crystal & symmetry & case & functional & adsorption energy E$_{ads}$ of H at the HSE06 level [eV] & E$_{ads}$ of CO (HSE06) [eV] & ΔE$_{ads}$(H) − ΔE$_{ads}$(CO) (HSE06) [eV] \\
\hline
Rh$_3$ZnAl$_2$ & P4/mmm, no. 123 & (0 0 1) face & the study of adsorption in HSE06 (starting from r2SCAN's structures) & -0.60 & -2.106 & 1.50 \\